First-principles data

PET-OMat-S (machine-learned potential) gives C$_{3}$NbTa$_{2}$V$_{3}$ in No. 156 a VRH shear modulus G of 87.01 GPa, a Young's modulus E in the Hill approximation of 230.0 GPa, a second-order elastic constant C$_{11}$ of 391.2 GPa, a second-order elastic constant C$_{12}$ of 122.8 GPa, a second-order elastic constant C$_{13}$ of 130.8 GPa and a second-order elastic constant C$_{33}$ of 385.4 GPa.
PET-MAD-S 1.6 (machine-learned potential) gives SnVZr in No. 129 a VRH shear modulus G of 39.61 GPa, a Young's modulus E in the Hill approximation of 107.1 GPa, a second-order elastic constant C$_{11}$ of 131.0 GPa, a second-order elastic constant C$_{12}$ of 117.5 GPa, a second-order elastic constant C$_{13}$ of 100.5 GPa and a second-order elastic constant C$_{33}$ of 196.7 GPa.
PET-OMat-S (machine-learned potential) predicts that Nb2Mo3 in R-3m has a VRH shear modulus G of 77.28 GPa, a Young's modulus E in the Hill approximation of 207.6 GPa, a second-order elastic constant C$_{11}$ of 320.5 GPa, a second-order elastic constant C$_{12}$ of 164.4 GPa, a second-order elastic constant C$_{13}$ of 181.9 GPa and a second-order elastic constant C$_{33}$ of 289.2 GPa.
rigid-ion Morse (force field) predicts that O$_{4}$SiSr$_{2}$ in No. 139 has a VRH shear modulus G of 54.21 GPa, a Young's modulus E in the Hill approximation of 143.1 GPa, a second-order elastic constant C$_{11}$ of 162.1 GPa, a second-order elastic constant C$_{12}$ of 103.5 GPa, a second-order elastic constant C$_{13}$ of 116.3 GPa and a second-order elastic constant C$_{33}$ of 210.9 GPa.
SevenNet-0 (machine-learned potential) gives Hg$_{5}$S$_{4}$Se in No. 8 a VRH shear modulus G of 11.26 GPa, a Young's modulus E in the Hill approximation of 31.22 GPa, a Poisson's ratio ν$_{H}$ in the Hill approximation of 0.387, a speed of sound (longitudinal, polycrystalline) of 2.903 km s⁻¹, a transverse sound velocity v$_{t}$ of the polycrystalline aggregate of 1.249 km s⁻¹ and a θ$_{D}$^el of 138.6 K.
PET-OMat-S (machine-learned potential) gives HfSi$_{6}$Ti$_{2}$ in No. 21 a VRH shear modulus G of 87.19 GPa, a Young's modulus E in the Hill approximation of 215.1 GPa, a Poisson's ratio ν$_{H}$ in the Hill approximation of 0.234, a speed of sound (longitudinal, polycrystalline) of 6.768 km s⁻¹, a transverse sound velocity v$_{t}$ of the polycrystalline aggregate of 3.990 km s⁻¹ and a θ$_{D}$^el of 534.8 K.
MACE-MPA-0 (machine-learned potential) gives B$_{2}$BaMgO$_{6}$Sr in No. 8 a VRH shear modulus G of 40.56 GPa, a Young's modulus E in the Hill approximation of 103.9 GPa, a Poisson's ratio ν$_{H}$ in the Hill approximation of 0.280, a speed of sound (longitudinal, polycrystalline) of 5.489 km s⁻¹, a transverse sound velocity v$_{t}$ of the polycrystalline aggregate of 3.033 km s⁻¹ and a θ$_{D}$^el of 432.9 K.
GFN1-xTB (tight binding) gives GaIn$_{2}$N$_{3}$ in No. 6 a VRH shear modulus G of 36.60 GPa, a Young's modulus E in the Hill approximation of 95.84 GPa, a Poisson's ratio ν$_{H}$ in the Hill approximation of 0.309, a Vickers hardness (empirical model) of 5.527 GPa, a speed of sound (longitudinal, polycrystalline) of 4.684 km s⁻¹ and a transverse sound velocity v$_{t}$ of the polycrystalline aggregate of 2.461 km s⁻¹.
PET-OMAD-S (machine-learned potential) predicts that AgCuS$_{4}$SiZn in No. 82 has a VRH shear modulus G of 27.90 GPa, a Young's modulus E in the Hill approximation of 75.01 GPa, a second-order elastic constant C$_{11}$ of 102.3 GPa, a second-order elastic constant C$_{12}$ of 67.16 GPa, a second-order elastic constant C$_{13}$ of 68.95 GPa and a second-order elastic constant C$_{33}$ of 107.5 GPa.
SevenNet-0 (machine-learned potential) gives SrCaI2Br2 in P-1 a VRH shear modulus G of 8.24 GPa, a Young's modulus E in the Hill approximation of 21.87 GPa, a Poisson's ratio ν$_{H}$ in the Hill approximation of 0.327, a speed of sound (longitudinal, polycrystalline) of 2.824 km s⁻¹, a transverse sound velocity v$_{t}$ of the polycrystalline aggregate of 1.433 km s⁻¹ and a θ$_{D}$^el of 143.1 K.
MACE-MPA-0 (machine-learned potential) predicts that AlNbO$_{6}$Sr$_{2}$ in No. 123 has a VRH shear modulus G of 97.29 GPa, a Young's modulus E in the Hill approximation of 242.2 GPa, a Poisson's ratio ν$_{H}$ in the Hill approximation of 0.245, a speed of sound (longitudinal, polycrystalline) of 7.452 km s⁻¹, a transverse sound velocity v$_{t}$ of the polycrystalline aggregate of 4.332 km s⁻¹ and a θ$_{D}$^el of 616.1 K.
MACE-MPA-0 (machine-learned potential) gives O$_{4}$Sr in No. 15 (remark: doubtful: it relaxed to a cell whose proportions differ from the given one's by over 8%) a VRH shear modulus G of 17.50 GPa, a Young's modulus E in the Hill approximation of 47.19 GPa, a highest Γ-point phonon frequency of the simulation cell of 1140 cm⁻¹, a Poisson's ratio ν$_{H}$ in the Hill approximation of 0.348, a speed of sound (longitudinal, polycrystalline) of 4.405 km s⁻¹ and a transverse sound velocity v$_{t}$ of the polycrystalline aggregate of 2.124 km s⁻¹.
rVV10 predicts that Ge2ScSbSe5 in R3m has a VRH shear modulus G of 15.46 GPa, a Young's modulus E in the Hill approximation of 40.24 GPa, a second-order elastic constant C$_{11}$ of 71.06 GPa, a second-order elastic constant C$_{12}$ of 29.37 GPa, a second-order elastic constant C$_{13}$ of 21.46 GPa and a second-order elastic constant C$_{33}$ of 37.08 GPa.
SevenNet-0 (machine-learned potential) predicts that Zr2WSi6 in C222 has a VRH shear modulus G of 49.95 GPa, a Young's modulus E in the Hill approximation of 136.1 GPa, a Poisson's ratio ν$_{H}$ in the Hill approximation of 0.362, a speed of sound (longitudinal, polycrystalline) of 6.001 km s⁻¹, a transverse sound velocity v$_{t}$ of the polycrystalline aggregate of 2.789 km s⁻¹ and a θ$_{D}$^el of 376.1 K.
GAM gives AsNbOs in No. 216 a VRH shear modulus G of 69.99 GPa, a Young's modulus E in the Hill approximation of 186.1 GPa, a second-order elastic constant C$_{11}$ of 251.5 GPa, a second-order elastic constant C$_{12}$ of 147.1 GPa and a second-order elastic constant C$_{44}$ of 85.17 GPa.
PET-OMAD-S (machine-learned potential) gives AuPt$_{2}$RhZn$_{2}$ in No. 139 a VRH shear modulus G of 51.98 GPa, a Young's modulus E in the Hill approximation of 143.2 GPa, a highest Γ-point phonon frequency of the simulation cell of 225.9 cm⁻¹, a ΔE$_{mix}$ vs. P4/mmm Pt$_{3}$AuZn$_{2}$ and P4/mmm Rh$_{3}$AuZn$_{2}$ of -1.171 meV/atom, a Poisson's ratio ν$_{H}$ in the Hill approximation of 0.378 and a speed of sound (longitudinal, polycrystalline) of 4.085 km s⁻¹.
DFT-PBEsol gives AsCa$_{4}$Na$_{4}$P$_{3}$ in No. 215 a VRH shear modulus G of 24.11 GPa, a Young's modulus E in the Hill approximation of 59.85 GPa, a highest Γ-point phonon frequency of the simulation cell of 252.4 cm⁻¹, a ΔE$_{mix}$ vs. F$\bar{4}$3m NaCaP and F$\bar{4}$3m NaCaAs of 1.495 meV/atom, a Poisson's ratio ν$_{H}$ in the Hill approximation of 0.241 and a speed of sound (longitudinal, polycrystalline) of 5.585 km s⁻¹.
DFT-PBEsol predicts that BO$_{4}$Ta in No. 216 has a VRH shear modulus G of 37.06 GPa, a Young's modulus E in the Hill approximation of 102.0 GPa, a Poisson's ratio ν$_{H}$ in the Hill approximation of 0.376, a speed of sound (longitudinal, polycrystalline) of 6.954 km s⁻¹ and a transverse sound velocity v$_{t}$ of the polycrystalline aggregate of 3.096 km s⁻¹.
PET-OMAD-S (machine-learned potential) predicts that Ge$_{4}$SeTe$_{3}$ in No. 160 has a VRH shear modulus G of 24.81 GPa, a Young's modulus E in the Hill approximation of 61.72 GPa, a second-order elastic constant C$_{11}$ of 82.02 GPa, a second-order elastic constant C$_{12}$ of 21.77 GPa, a second-order elastic constant C$_{13}$ of 29.91 GPa and a second-order elastic constant C$_{33}$ of 45.17 GPa.
DFT-PBEsol predicts that Ba2Cu2HfSe3S2 in C2/m has a VRH shear modulus G of 28.60 GPa, a Young's modulus E in the Hill approximation of 73.37 GPa, a highest Γ-point phonon frequency of the simulation cell of 293.4 cm⁻¹, a ΔE$_{mix}$ vs. C2/m Ba$_{2}$Cu$_{2}$HfS$_{5}$ and C2/m Ba$_{2}$Cu$_{2}$HfSe$_{5}$ of 5.447 meV/atom, a Poisson's ratio ν$_{H}$ in the Hill approximation of 0.283 and a speed of sound (longitudinal, polycrystalline) of 3.841 km s⁻¹.
rVV10 predicts that GeSSc$_{4}$Te$_{6}$ in No. 164 has a VRH shear modulus G of 19.57 GPa, a Young's modulus E in the Hill approximation of 49.34 GPa, a second-order elastic constant C$_{11}$ of 73.63 GPa, a second-order elastic constant C$_{12}$ of 23.43 GPa and a second-order elastic constant C$_{13}$ of 17.33 GPa.
DFT-PBEsol predicts that Sn3Ge3SeS3Te2 in Cm has a VRH shear modulus G of 21.84 GPa, a Young's modulus E in the Hill approximation of 55.16 GPa, a highest Γ-point phonon frequency of the simulation cell of 218.6 cm⁻¹, a ΔE$_{mix}$ vs. Cm Sn$_{3}$Ge$_{3}$Se$_{4}$Te$_{2}$ and Cm Sn$_{3}$Ge$_{3}$S$_{4}$Te$_{2}$ of -0.177 meV/atom, a Poisson's ratio ν$_{H}$ in the Hill approximation of 0.263 and a speed of sound (longitudinal, polycrystalline) of 3.457 km s⁻¹.
PET-MAD-S 1.6 (machine-learned potential) gives InSc2Zr in P4/mmm a VRH shear modulus G of 30.92 GPa, a Young's modulus E in the Hill approximation of 79.64 GPa, a second-order elastic constant C$_{11}$ of 105.6 GPa, a second-order elastic constant C$_{12}$ of 20.20 GPa, a second-order elastic constant C$_{13}$ of 59.32 GPa and a second-order elastic constant C$_{33}$ of 76.30 GPa.
PET-MAD-S 1.6+D3(BJ) (machine-learned potential) predicts that AlF$_{4}$Ga$_{3}$Se$_{4}$ in No. 156 has a VRH shear modulus G of 19.02 GPa, a Young's modulus E in the Hill approximation of 47.64 GPa, a second-order elastic constant C$_{11}$ of 86.48 GPa, a second-order elastic constant C$_{12}$ of 29.55 GPa, a second-order elastic constant C$_{13}$ of 13.95 GPa and a second-order elastic constant C$_{33}$ of 35.25 GPa.
PET-OMat-S (machine-learned potential) predicts that AsHfNbP in No. 186 has a VRH shear modulus G of 77.00 GPa, a Young's modulus E in the Hill approximation of 196.6 GPa, a second-order elastic constant C$_{11}$ of 216.9 GPa, a second-order elastic constant C$_{12}$ of 98.42 GPa, a second-order elastic constant C$_{13}$ of 117.4 GPa and a second-order elastic constant C$_{33}$ of 224.0 GPa.
DFT-PBEsol predicts that ZnHgSn2As4 in I-4 has a VRH shear modulus G of 27.48 GPa, a Young's modulus E in the Hill approximation of 71.19 GPa, a highest Γ-point phonon frequency of the simulation cell of 228.7 cm⁻¹, a ΔE$_{mix}$ vs. I$\bar{4}$2d HgSnAs$_{2}$ and I$\bar{4}$2d ZnSnAs$_{2}$ of 4.888 meV/atom, a Poisson's ratio ν$_{H}$ in the Hill approximation of 0.295 and a speed of sound (longitudinal, polycrystalline) of 3.881 km s⁻¹.
SevenNet-0 (machine-learned potential) predicts that Zn5Se4Te in R3m has a VRH shear modulus G of 19.08 GPa, a Young's modulus E in the Hill approximation of 51.22 GPa, a second-order elastic constant C$_{11}$ of 84.98 GPa, a second-order elastic constant C$_{12}$ of 41.63 GPa, a second-order elastic constant C$_{13}$ of 35.02 GPa and a second-order elastic constant C$_{33}$ of 93.33 GPa.
PET-OMAD-S (machine-learned potential) predicts that Al$_{5}$As$_{3}$Sb$_{2}$ in No. 160 has a VRH shear modulus G of 32.04 GPa, a Young's modulus E in the Hill approximation of 81.34 GPa, a second-order elastic constant C$_{11}$ of 104.5 GPa, a second-order elastic constant C$_{12}$ of 36.05 GPa, a second-order elastic constant C$_{13}$ of 32.83 GPa and a second-order elastic constant C$_{33}$ of 116.7 GPa.
DFT-PBEsol gives O$_{8}$Si$_{3}$W in No. 71 a VRH shear modulus G of 170.3 GPa, a Young's modulus E in the Hill approximation of 425.6 GPa, a Poisson's ratio ν$_{H}$ in the Hill approximation of 0.250, a speed of sound (longitudinal, polycrystalline) of 9.023 km s⁻¹, a transverse sound velocity v$_{t}$ of the polycrystalline aggregate of 5.211 km s⁻¹ and a θ$_{D}$^el of 836.1 K.
SevenNet-0 (machine-learned potential) gives Al$_{4}$AsIn$_{2}$P$_{5}$ in No. 156 a VRH shear modulus G of 30.46 GPa, a Young's modulus E in the Hill approximation of 80.00 GPa, a second-order elastic constant C$_{11}$ of 117.9 GPa, a second-order elastic constant C$_{12}$ of 50.88 GPa, a second-order elastic constant C$_{13}$ of 45.48 GPa and a second-order elastic constant C$_{33}$ of 122.0 GPa.
MACE-MPA-0 (machine-learned potential) predicts that C$_{4}$Ti$_{2}$VW in No. 160 has a VRH shear modulus G of 192.4 GPa, a Young's modulus E in the Hill approximation of 480.1 GPa, a second-order elastic constant C$_{11}$ of 571.7 GPa, a second-order elastic constant C$_{12}$ of 188.0 GPa, a second-order elastic constant C$_{13}$ of 209.4 GPa and a second-order elastic constant C$_{33}$ of 497.3 GPa.
PET-MAD-S 1.6 (machine-learned potential) predicts that F$_{3}$HgIn in No. 221 has a VRH shear modulus G of 10.52 GPa, a Young's modulus E in the Hill approximation of 29.84 GPa, a second-order elastic constant C$_{11}$ of 96.39 GPa, a second-order elastic constant C$_{12}$ of 43.47 GPa, a second-order elastic constant C$_{44}$ of 5.03 GPa and a Poisson's ratio ν$_{H}$ in the Hill approximation of 0.419.